clean Ir(111), band of the antisymmetric C-H stretch of CH3 bonded to Ir (2 modes per cell) at the reacting site after the step Pt(MeCp)Me3 → Pt(MeCp)Me2* + Me*, 1.0 nm² cell by r2SCAN+rVV10 (remark: such values missed their lab check in r2SCAN+rVV10; other bonds also changed, which the equation doesn't show; the product may have lower forms) -> lower end of the band's harmonic frequency range 3078 cm⁻¹, harmonic frequency ω of the band's highest-frequency mode 3088 cm⁻¹
Q³ α-cristobalite SiO2(101) surface (4.9 SiOH nm⁻²), band of the umbrella of CH3 bonded to Al (2 modes per cell) at the reacting site after the step Hf-O-H* + AlMe3 → Hf-O-AlMe2* + CH4 (earlier: HfCl4 binds at O-H and loses Cl as HCl, then H2O replaces the grafted group's Cl with OH, releasing HCl (three times)), 1.6 nm² cell by r2SCAN+rVV10 (remark: such values missed their lab check in r2SCAN+rVV10; the product may have lower forms) -> lower end of the band's harmonic frequency range 1186 cm⁻¹, harmonic frequency ω of the band's highest-frequency mode 1213 cm⁻¹, ν̃_harm (E ⊥ surface) 1206 cm⁻¹, harmonic frequency for in-plane polarization 1189 cm⁻¹
otherwise H-terminated Si(111), band of the bend of GeH bonded to three Si (2 modes per cell) at the reacting site before the step Cl* + H* → HCl(g) (at two neighbouring top atoms (Ge-Cl and Ge-H)), 1.2 nm² cell by r2SCAN+rVV10 -> lower end of the band's harmonic frequency range 566 cm⁻¹, harmonic frequency ω of the band's highest-frequency mode 575 cm⁻¹
saturated GaAs(110) with one Ga–OH bond per topmost Ga and one As–H bond per topmost As, band of the O-H stretch of OH bonded to Ga (2 modes per cell) at the reacting site after the step O-H* + MoO2Cl2 → O-MoO2Cl* + HCl, 1.4 nm² cell by r2SCAN+rVV10 (remark: the product may have lower forms) -> lower end of the band's harmonic frequency range 3768 cm⁻¹, harmonic frequency ω of the band's highest-frequency mode 3793 cm⁻¹, ν̃_harm (E ⊥ surface) 3779 cm⁻¹, harmonic frequency for in-plane polarization 3790 cm⁻¹
amorphous InGaZnO4 with 6.9 OH per nm², band of the antisymmetric C-H stretch of CH3 bonded to Al (2 modes per cell) at the reacting site after the step O-H* + O-AlMe2* → (O)2AlMe* + CH4 (earlier: AlMe3 monomer binds at O-H and loses Me as CH4), 1.2 nm² cell by r2SCAN+rVV10 (remark: such values missed their lab check in r2SCAN+rVV10; one small patch, and a learned potential made the glass; noisy force constants; the product may have lower forms) -> lower end of the band's harmonic frequency range 3084 cm⁻¹, harmonic frequency ω of the band's highest-frequency mode 3097 cm⁻¹